Within PBE+D3(BJ), the ordered Cd₀.₅Zn₀.₅Se(112̄0) surface in P3m1 (d_slab = 6.3 Å) (remark: doubtful: it includes the strain energy of another functional's geometry) is found to have a surface energy per unit area of 0.43 J/m2.
Within DFT-PBE, an Al-on-Ge substitution in ordered Sn₀.₅Ge₀.₅O₂ in Cmmm (substitution level 1/4) is found to have a theoretical largest energy gap near the Fermi level of 1.101 eV and a theoretical E_LUMO − E_HOMO of 0.000 eV.
The (11-20) surface of Cd5SeTe4 in R3m (6.9 Å film) was studied in DFT (r2SCAN) (remark: doubtful: it includes the strain energy of another functional's geometry), where its surface energy per unit area equals 0.29 J/m2.
In the lab, In (I4/mmm) shows a band gap of 0 eV (a metal, no gap). Within DFT-PBE, In in P63/mmc is found to have a theoretical Eg of 0.00 eV.
Within DFT (r2SCAN), an Al-on-Sn substitution in BaSnZr₂O₆ in Pmm2 (substitution level 1/4) is found to have a theoretical largest energy gap near the Fermi level of 3.042 eV and a theoretical E_LUMO − E_HOMO of 0.000 eV.
Within DFT (LDA), Ni₄InSb in P6̄m2 is found to have a lattice parameter a of 4.191 Å, a c-axis lattice parameter of 5.135 Å, a crystallographic density Dx of 10.02 g/cm³, an average nearest-neighbor distance ⟨dNN⟩ of 2.467 Å and a min. internuclear distance of 2.419 Å.
An Au-on-Mg substitution in beta-magnesium dichloride (substitution level 1/9) was studied in PBE+D3(BJ), where its substitution energy equals 5.83 eV.
Within DFT-PBE, InGaAlAs3 in Imm2 is found to have a harmonic mean of the directional hole effective masses of 0.099 m_e.
Within hybrid DFT (HSE06), an ultrathin sheet of BiSc₂SbSe₂Te₄ (remark: doubtful: it includes the strain energy of another functional's geometry) is found to have an E_mix (reference: BiSb₃Se₂Te₄ and BiSc₃Se₂Te₄ sheets of the same type) of -2.830 meV per atom.
Within DFT-PBEsol, KAg₂SbTe₄ in I4̄2m is found to have a volume of 34.9 Å³ per atom.
the α-thorium orthosilicate(110) surface (d_slab = 7.6 Å) was studied in DFT (r2SCAN), where its theoretical Eg equals 4.62 eV.
Within optB88-vdW, the Ru₃Al(010) surface in Immm (d_slab = 8.6 Å) (remark: doubtful: it includes the strain energy of another functional's geometry) is found to have a surface energy per unit area of 1.99 J/m2.
A neutral La monovacancy in LaPdGa₆ in P4/mmm (32 atoms per supercell, pure elements as reference) was studied in SevenNet-l3i5 (machine-learned potential), where its ΔEf equals 2.96 eV.
The (010) surface of WPSb in Cmc21 (18.1 Å film) was studied in DFT-PBEsol, where its surface energy per unit area equals 1.23 J/m2.
Within DFT-PBEsol, the CoAuGeSi(100) surface in Pmn2₁ (d_slab = 7.1 Å) is found to have a WF of 4.76 eV.
The neutral H interstitial in SiC₇ in P4̄2m (32-atom supercell at +0.8% (001) epitaxial strain) was studied in DFT-PBE, where its max. displacement of host atoms equals 0.427 Å.
HgZn₇SeS₇ in Pm was studied in DFT-PBE, where its harmonic mean of the directional hole effective masses equals 0.401 m_e and its ΔE_mix vs. Pm HgZn₇S₈ and Pm HgZn₇Se₈ equals 3.965 meV per atom.
InGaC₃N₆ in R3c was studied in DFT-PBEsol, where its volume equals 12.7 Å³ per atom.
Within DFT-PBE, Na3TlTe3 in Pm-3m is found to have a crystallographic density Dx of 4.333 g/cm³, an average nearest-neighbor distance ⟨dNN⟩ of 3.156 Å, a lattice parameter a of 6.312 Å and an average distance from Na to its 4 nearest neighbors of 3.156 Å.
A (010)-cut slab of stannic oxide (around 12 angstroms thick, outermost oxygen swapped out for selenium) was studied in DFT-PBEsol, where its density of states within about 0.2 eV of the Fermi energy equals 0.083 states/eV per atom.
A neutral N monovacancy (site 5 of 6) in ZnAl₆SiN₈ in Pm (cell size N_atoms = 32) was studied in DFT (r2SCAN), where its total spin magnetic moment of the cell equals 1 μB and its largest single-site spin moment (m_max) equals 0.079 μB.
A Bi-on-Ge substitution (site 1 of 3) in SnSi₂Ge₃ in P3m1 (substitution level 1/12) was studied in DFT-PBEsol, where its lattice parameter a equals 4.101 Å, its c-axis lattice parameter equals 10.05 Å, its mean dopant-site bond length (CN = 4) equals 2.722 Å and its volumetric strain based on volume per atom equals 3.075 %.
An ultrathin sheet of WSTe in P6₃mc (1 monolayer) was studied in optB88-vdW (remark: doubtful), where its E_vac − E_CBM equals 3.10 eV.
the PdAu(001) surface in P2/m (d_slab = 11.5 Å) was studied in DFT-PBE, where its theoretical Eg equals 0.00 eV.
YGaInN₃ in Cc was studied in DFT-PBE, where its crystallographic density Dx equals 5.796 g/cm³, its average nearest-neighbor distance ⟨dNN⟩ equals 2.059 Å, its lattice parameter a equals 10.72 Å, its lattice constant b equals 6.153 Å, its c-axis lattice parameter equals 5.482 Å and its β angle of the conventional unit cell equals 90.00 deg.
In experiments on HfO2 (phase not stated), the electron affinity is 2.5 eV. Within HSE06@PBE, the monoclinic hafnium dioxide(010) surface (d_slab = 7.8 Å) is found to have an E_vac − E_CBM of 1.61 eV.
Within DFT-PBE, the (010) surface of GdScSi2 in Amm2 (6.3 Å film) is found to have a WF of 3.62 eV.
An Al-on-Si substitution (6-fold site) in ordered Sn₀.₂₅Si₀.₇₅O₂ in Immm (substitution level 1/12) was studied in DFT (r2SCAN), where its substitution energy equals 0.68 eV.
Within GFN1-xTB (tight binding), a neutral Cu interstitial in Cu in Fm-3m (27-atom cell, from the pure elements) is found to have a ΔEf of 2.25 eV.
Within DFT-PBE, antiperovskite Cu₃PdN is found to have a density of states within about 0.4 eV of the Fermi energy of 0.139 states/eV per atom.
Sc₃AlInN₅ in Imm2 was studied in DFT-PBEsol, where its average distance from Al to its 6 nearest neighbors equals 2.159 Å.
In experiments on Si3N4 (amorphous), the electron affinity is 2.1 eV. Within DFT-PBEsol, the β-silicon nitride(0001) surface (d_slab = 4.4 Å) is found to have an E_vac − E_CBM of 4.60 eV.